| Crystal | Functional | Remark | Result |
|---|---|---|---|
| Bi on B's site in free-standing monolayer h-BN | rev-vdW-DF2 | depends on the cell's size; not checked against measurements | q = 0 formation energy w.r.t. solid Bi and α-B 5.27 eV |
| vacant molybdenum site in free-standing monolayer MoS2 (2H polytype) with both in-plane lattice constants expanded by 4% | HSE06 | not checked against measurements | formation energy of the neutral defect relative to bulk bcc Mo 6.47 eV; formation energy of the neutral defect under Mo-rich conditions 6.47 eV; formation energy of the neutral defect under S-rich conditions 3.69 eV |
| Ga substituting for W in free-standing monolayer 2H-WSe2 | HSE06 | a lower bound, as the guest's own compounds aren't counted; not checked against measurements | formation enthalpy of the neutral defect in the W-rich limit, with the Ga chemical potential set by solid Ga 3.89 eV; formation enthalpy of the neutral defect in the Se-rich limit, with the Ga chemical potential set by solid Ga 1.95 eV |
| As substituting for Se in free-standing monolayer 2H-MoSe2 | HSE06 | not checked against measurements | E_form of the neutral defect relative to elemental solid As and solid Se 1.81 eV |
| V_W–H_ad complex, free-standing 2H-WS2 monolayer | r2SCAN+rVV10 | not checked against measurements | formation energy when neutral (from H2 gas and bcc W) 6.30 eV |
| Cr substituting for Mo in free-standing monolayer 2H-MoTe2 | r2SCAN+rVV10 | a lower bound, as the guest's own compounds aren't counted; not checked against measurements | E_form of the neutral defect, Mo-rich, Cr reference: bcc bulk 0.68 eV; E_form of the neutral defect, Te-rich, Cr reference: bcc bulk 0.01 eV |
| Cd_Sn in free-standing monolayer 1T-SnSe2 | r2SCAN+rVV10 | a lower bound, as the guest's own compounds aren't counted; not checked against measurements | neutral defect formation energy under Sn-rich conditions, with μ_Cd referenced to hcp Cd 1.42 eV; neutral defect formation energy under Se-rich conditions, with μ_Cd referenced to hcp Cd 0.31 eV |
| Br-for-Te substitution in a freestanding monolayer of GaTe | r2SCAN+rVV10 | not checked against measurements | E_form of the neutral defect relative to elemental solid Br and solid Te 0.77 eV |
| adsorbed C atom (C_ad) on free-standing monolayer 1T-HfS2 | r2SCAN+rVV10 | the same atoms are lower as another defect; not checked against measurements | formation energy when neutral (from graphite) 4.51 eV |
| OH on P's site in free-standing monolayer phosphorene | HSE06 | not checked against measurements | formation energy when neutral (from O2 gas, H2 gas and black P) -1.41 eV; formation energy when neutral (with P from the monolayer itself and the rest from the elements) -1.40 eV |
| Pd on Pt's site beside a vacancy of Se in free-standing monolayer 1T-PtSe2 | rev-vdW-DF2 | not checked against measurements | formation energy when neutral (from fcc Pd, fcc Pt and solid Se) 1.98 eV |
| B-for-Se substitution in a freestanding monolayer of InSe | r2SCAN+rVV10 | not checked against measurements | formation energy when neutral (from α-B and solid Se) 4.62 eV |
| Cl on Se's site in free-standing monolayer 1T-ZrSe2 | HSE06 | depends on the cell's size; not checked against measurements | E^f[D^0] with Cl2 gas and solid Se as reservoirs -0.42 eV |
| H on Se's site in free-standing monolayer PdSe2 (pentagonal) | r2SCAN+rVV10 | not checked against measurements | E^f[D^0] with H2 gas and solid Se as reservoirs 2.22 eV |
| Br-for-Se substitution in a freestanding monolayer of GaSe | rev-vdW-DF2 | not checked against measurements | E_form of the neutral defect relative to elemental solid Br and solid Se 1.27 eV |
| Br on S's site in free-standing monolayer 1T-PtS2 | r2SCAN+rVV10 | a lower bound, as the guest's own compounds aren't counted; not checked against measurements | formation enthalpy of the neutral defect in the Pt-rich limit, with the Br chemical potential set by solid Br 0.38 eV; formation enthalpy of the neutral defect in the S-rich limit, with the Br chemical potential set by solid Br 0.93 eV |
| CH group replacing one S atom in a suspended 1T-SnS2 monolayer | HSE06 | not checked against measurements | formation energy when neutral (from graphite, H2 gas and α-S) 3.56 eV |